Simulation summary

| Compound | Space group | Theory | Width of hyperbolic range [eV] | Mean interband ε2 from 800 to 2500 nm |
|---|---|---|---|---|
| La2Pd5Pt | Pbam | r²SCAN | 0.00 | 0.99 |
| orthorhombic Ni3La2Si | Fmmm | r²SCAN | 0.00 | 48 |
| trigonal In2PtRh3La2 | P3m1 | r²SCAN | 0.00 | 40 |
| tetragonal AuRuSc2 | P4/mmm | r²SCAN | 0.00 | 20 |
| PdTe | R-3m | r2SCAN+rVV10 | 0.00 | 36 |
| tetragonal Ni4Mg3Sc | P4/mmm | r²SCAN | 0.00 | 30 |
| orthorhombic Zn3Ag2La3 | Cmcm | r²SCAN | 0.00 | 51 |
| tetragonal SnAl4Ag3Sr2 | P-4m2 | r²SCAN | 0.00 | 33 |